orthorhombic yttrium rhenium aluminum carbide (YRe2AlC) in Cmcm, #63 / DFT (r2SCAN) / D_calc: 10.32 g cm⁻³ / formation energy with respect to competing phases: 79 meV per atom / cohesive energy (E_coh): 6.44 eV per atom / electronic density of states at the Fermi level N(EF): 0.45 per eV per atom
trigonal magnesium beryllium arsenide (MgBe2As2) in P-3m1, #164 / DFT (r2SCAN) / static k value: 17.9
Li2CuVS4 in P-42m, temperature: 300 / Boltzmann equation in PBEsol / directionally averaged lattice thermal conductivity κl at 300 K from the phonon BTE with PBEsol force constants: 5.14 W/mK
hexagonal yttrium germanide (Y5Ge3) in P6_3/mcm, #193 / DFT-PBEsol / ħω_p (minimum over directions): 1.61 eV / max. eigenvalue of the ωp tensor: 1.75 eV / rms group velocity of electrons at the Fermi energy: 2.19 10⁵ m/s / ρλ figure of merit: 42.2 10⁻¹⁶ Ω m² / ρλ along the best axis: 33.3 10⁻¹⁶ Ω m² / ρ × λ (worst-case axis): 48.7 10⁻¹⁶ Ω m²
orthorhombic potassium palladium hydride (K2PdH3) in Cmcm, #63 / r2SCAN+rVV10 / D_calc: 3.01 g cm⁻³ / formation energy with respect to competing phases: 73 meV per atom / cohesive energy (E_coh): 2.47 eV per atom / electronic density of states at the Fermi level N(EF): 0.12 per eV per atom
orthorhombic cadmium iodide (CdI3) in Pmmn, #59 / r2SCAN+rVV10 / net spin moment: 0.00 μB per atom
triclinic BGGSe (BaGa2GeSe6) in P1, #1 / DFT (r2SCAN) / mean atomic volume: 27.3 Å³/atom
monoclinic thallium tin sulfide (Tl2Sn2S3) in C2/c, #15 / r2SCAN, averaged at 300 K / ⟨mh*⟩: 0.88 m_e
rhombohedral sodium auride (NaAu) in R-3m, #166 / DFT-PBEsol / mean atomic volume: 21.1 Å³/atom
rhombohedral LiTa(BO3)2 in R-3, #148 / DFT (r2SCAN) / mean atomic volume: 9.8 Å³/atom
hexagonal thallium ruthenium telluride (TlRu3Te3) in P6_3/m, #176 / r2SCAN+rVV10 / mean atomic volume: 23.9 Å³/atom
tetragonal sodium zinc phosphide (NaZnP) in P4/nmm, #129 / DFT (r2SCAN) / highest Γ-point phonon frequency without LO–TO splitting: 301 1/cm / strongest Raman mode frequency: 187 1/cm / Raman efficiency of the most intense line above 50 cm⁻¹: 256.8 10⁻⁹ per cm and steradian / differential Raman cross-section per unit volume summed over all non-LO lines above 50 cm⁻¹: 764.7 10⁻⁹ per cm and steradian / contribution of the strongest Raman mode to the total peak area above 50 cm⁻¹ (without longitudinal optical modes): 34 %
rhombohedral BiAlO3 / HSE06 with spin-orbit coupling / single-axis share of the spin texture at the conduction band minimum in HSE06: 51 % / HSE06 spin splitting at the conduction band minimum: 38 meV / HSE06 Rashba coefficient αR at the CBM: 0.56 eV Å / overall uniaxial spin fraction at the conduction band minimum in HSE06: 43 %
tetragonal cobalt manganese oxide (Co3MnO4) in I4/mmm, #139 / r2SCAN+U / highest magnetic moment on any atom: 4.19 Bohr magnetons / saturation magnetic polarisation Js: 0.00 T / E(lowest non-FM order) − E(FM): -64 meV per magnetic atom
tetragonal Cu3SbSe4 in I-42m, #121 / hybrid DFT (HSE06) / calculated energy gap: 0.00 eV; vs lab value: band gap 0.31 eV (300 K, reported gaps scatter widely, probably defects, absorption)
orthorhombic potassium sodium aluminum sulfide (K4NaAlS4) in I222, #23 / a calculation of effective masses (r2SCAN on HSE06's structure, without spin-orbit coupling) / ⟨mh*⟩: 3.65 m_e / electron DOS mass: 0.36 m_e / m*e along the lightest axis: 0.33 m_e / largest principal value of the conduction-band effective mass tensor: 0.42 m_e / vertical energy gap from the conduction band edge to the next band up: 1.64 eV / hole DOS mass: 4.40 m_e
orthorhombic La2CoBe3 intermetallic in Pmm2, #25 / r2SCAN+rVV10 / mean atomic volume: 18.8 Å³/atom
half-Heusler LiMgSb, temperature: 300, grain: 50 / DFT-PBEsol / lattice thermal conductivity along the most conductive direction at 300 K from the Boltzmann transport equation with PBEsol: 9.35 W/mK / phonon thermal conductivity κph in the direction where it is lowest, from the Boltzmann equation with the PBEsol functional at 300 K: 9.35 W/mK / ratio of highest to lowest directional lattice thermal conductivity at 300 K from the Boltzmann transport equation with PBEsol: 1.00 / orientation-averaged κph at 300 K with all elements monoisotopic, from PBEsol Boltzmann transport: 9.49 W/mK / average fractional linewidth Γ/ω at T = 300 K from the phonon BTE with PBEsol force constants: 1.8 % / thermal-conductivity-weighted median phonon mean free path Λ50 at 300 K (Boltzmann transport, PBEsol): 86.1 nm
GdFeO3-type BiRhO3, temperature: 300 / Boltzmann equation in r2SCAN / r2SCAN average phonon linewidth-to-frequency ratio at 300 K: 11.5 %
tetragonal magnesium iridium hydride (Mg2IrH3) in I-42m, #121 / DFT-PBEsol / formation energy from the elements: -0.37 eV per atom
rhombohedral AsTeI in R3m, #160 / r2SCAN+rVV10 with independent particles and HSE06's gap, where absorption reaches 1 per μm (remark: by direct transitions alone, 0.17 eV above the indirect gap) / E(α = 1 μm⁻¹): 1.61 eV
orthorhombic lanthanum nickel antimonide (LaNi5Sb3) in Pmm2, #25 / DFT (r2SCAN) / D_calc: 8.56 g cm⁻³ / formation energy with respect to competing phases: 57 meV per atom / cohesive energy (E_coh): 4.28 eV per atom / electronic density of states at the Fermi level N(EF): 0.67 per eV per atom
monoclinic sodium yttrium iridium iodide (Na3Y4Ir2I6) in Pm, #6 / r2SCAN+rVV10 / mean atomic volume: 30.6 Å³/atom
Lu2Br2Cl in C2/m / a calculation of effective masses (r2SCAN on HSE06+D3's structure, without spin-orbit coupling) / ⟨mh*⟩: 6.55 m_e / electron DOS mass: 3.42 m_e / r2SCAN electron effective mass mn* (minimum over directions): 0.90 m_e / largest principal value of the conduction-band effective mass tensor: 7.54 m_e / vertical energy gap from the conduction band edge to the next band up: 0.34 eV / hole DOS mass: 10.99 m_e